Calculated properties

hybrid DFT (HSE06) gives the (110) surface of FeIn(AsO4)2 (I-4m2) (ending in 2 O over FeAs, from the bulk band edges) an ionization energy of 9.73 eV. DFT (r2SCAN) gives a neutral Hf vacancy (VHf) in ordered Hf$_{0.5}$Zr$_{0.5}$O$_2$ (Cmmm) (in the hafnium-rich limit) a formation energy of 16.77 eV.